When Hf replacing Al adjacent to a missing Al atom in aluminum nitride (charge -1, spin 1/2, about C1 symmetry, nucleus: N with 3 Al at 1.87 to 1.89 Å, with the most spin) is calculated with PBEsol on HSE06 geometries, the ¹⁴N isotropic hyperfine coupling constant is 18.4 MHz, the ¹⁴N dipolar HFCC A_dip (A∥ = A_iso + 2A_dip) is 28.4 MHz, the CQ(¹⁴N) is 3.95 MHz and the atomic spin population (Voronoi partitioning) is 0.633 electrons.

We ran r²SCAN on HSE06 geometries on S replacing N adjacent to H at an interstitial site in zinc-blende boron nitride (charge +1, spin 1/2, about Cs symmetry, nucleus: N with 1 H at 1.03 Å and 3 B at 1.53 to 1.54 Å, 2.37 Å from the atom with the most spin) (remark: this charge is never the stable one; in a test radical the isotropic part was over 25% off the all-electron value) and found that its ¹⁴N isotropic hyperfine coupling constant is 53.9 MHz and its ¹⁴N dipolar HFCC A_dip (A∥ = A_iso + 2A_dip) is 10.9 MHz.